| Crystal | System | Theory | Remark | Average cation Bader charge in cation layer 7 (counted from the positive polar surface) [e] | Average cation Bader charge in cation layer 8 (counted from the positive polar surface) [e] |
|---|---|---|---|---|---|
| unsupported 8-cation-layer (011) slab cleaved from ferroelectric o-HfO2 (Pca21) | polar c axis, 1 NH substituting for O per face in a 37 Å² surface cell | r2SCAN+rVV10 | not checked against measurements; it may have no barrier to the lower form; only metastable | 2.62 | 2.57 |